DFT results

When CaPtSb [Pnma, #62] is calculated with DFT-r2SCAN (remark: without LO-TO splitting), the highest optical phonon frequency at Γ is 214 cm-1.